DFT results

crystal  space group  functional  result
Sr2CoNpO6  P21/c  r2SCAN+U  formation enthalpy -2.9 eV atom⁻¹
MgZnS₂  Pmn2₁  r2SCAN shifted to the HSE06 gap  energy at which direct absorption first reaches 1 per micrometre 3.94 eV; calculated absorption edge offset above Eg 0.04 eV; energy at which direct absorption first reaches 10 per micrometre 4.83 eV; α at 589 nm (direct transitions only) 0.00 per μm; ideal PCE at 0.5 μm absorber thickness (direct transitions only) 0.1 %
MgIn4GeSe8  R3m  r2SCAN+rVV10  electronic DOS at the Fermi energy 0.077 per eV per atom
Sr₂HgNpO₆  C2/m  DFT (r2SCAN)  n(Hg 5d) per atom summed over filled states 9.9; centroid of the occupied Hg 5d PDOS (E_VBM = 0) -5.66 eV; n(Np 6d) per atom summed over filled states 1.7; centroid of the occupied Np 6d PDOS (E_VBM = 0) -3.67 eV; n(Np 5f) per atom summed over filled states 3.6; centroid of the occupied Np 5f PDOS (E_VBM = 0) -1.70 eV